crystal; system; method; remark; result
Al(NMe2)3 adsorbed on amorphous HfO2 with 6.7 OH per nm²; associative (non-dissociative) adsorption at 0.84 nm⁻²; HSE06-D3//r2SCAN+rVV10; "not checked against measurements; one small patch, and a learned potential made the glass; counts from the monomer, though the vapour can be largely dimers; at best metastable, as a reacted form is lower in r2SCAN+rVV10"; adsorption energy (negative if bound) -2.57 eV
a-SiO2 with an OH site density of 4.1 sites/nm²; "reaction [C2H3O2]* + MoO2Br2 → Br* + [C2H3O2]MoO2Br at a full inhibitor layer of acetic acid (bound by AcOH + OH* → C2H3O2* + H2O; 3.4 per nm²), 1.45 nm² supercell, gas pressure 10 Pa"; transition-state theory on ωB97M-V//r2SCAN+rVV10; "not checked against measurements; a higher saddle may lie on the way; an unconfirmed saddle; one patch of a glass that a learned potential made; the by-product is still bonded; the slab has a lower form; with estimated vibrations"; "log10 of the net rate per site in s⁻¹, ignoring competing reactions (250 °C) -9.3; log10 of the net rate per site in s⁻¹, ignoring competing reactions (400 °C) -7.5; log10 of the net rate per site in s⁻¹, ignoring competing reactions (550 °C) -6.2"